First-principles data

We ran DFT-LDA on Pb₂Zn₃S₂Se₃ (space group R3m) and found that its CBM effective mass is 0.64 m_e.
When VNO (space group P2₁/c) is calculated with r2SCAN meta-GGA (remark: doubtful), the CBM effective mass is 2.08 m_e.
We ran TASK on Zn2PAt (space group I-42d) and found that its CBM effective mass is 0.16 m_e.
We ran DFT-LDA on Ga3BP4 (space group Amm2) (remark: doubtful) and found that its CBM effective mass is 0.36 m_e.
We ran HSE06+D3(BJ) on AuRhF₄ (space group Cmmm) and found that its CBM effective mass is 0.70 m_e.
We ran HISS on Li₂InAlS₂Se₂ (space group P1) and found that its CBM effective mass is 0.32 m_e.
When Cd₂Hg₄SeS₅ (space group Cm) is calculated with r2SCAN+D4, the CBM effective mass is 0.05 m_e.
We ran DFT (PBEsol) on Ti2Pt2GeC (space group R3m) and found that its CBM effective mass is 0.47 m_e.
We ran r2SCAN+D3(BJ)-ATM on Ca2MgTeS2 (space group C2/c) and found that its CBM effective mass is 0.44 m_e.
When Cu₂SiSe₃ (space group Cmc2₁) is calculated with r2SCAN meta-GGA, the CBM effective mass is 0.13 m_e.
When magnesium orthogermanate (space group Imma) is calculated with r2SCAN+D3(BJ), the CBM effective mass is 0.38 m_e.
When Mg₄S₂SeTe (space group I4̄2m) is calculated with r2SCAN meta-GGA, the CBM effective mass is 0.29 m_e.